{"compound": "TaW₃", "space_group": "Pm3̄n", "system": "biaxial ε_∥ = +2%, (110) plane", "method": "r2SCAN", "density of states within about 0.2 eV of the Fermi level [states/eV per atom]": 0.667}